Computed values

Ag2CuIn2 (I4mm) was studied in r2SCAN+rVV10, where its density of states N(E) averaged over approximately E_F ± 0.2 eV equals 0.267 states/eV per atom.
Within DFT-LDA, Ti4NbMo5 (P4/mmm) is found to have a density of states N(E) averaged over approximately E_F ± 0.2 eV of 1.484 states/eV per atom.
HfW2Sn (P21/m) was studied in r2SCAN meta-GGA, where its density of states N(E) averaged over approximately E_F ± 0.2 eV equals 0.494 states/eV per atom.
Cr2Co (Fd-3m) was studied in OFR2, where its density of states N(E) averaged over approximately E_F ± 0.2 eV equals 0.963 states/eV per atom.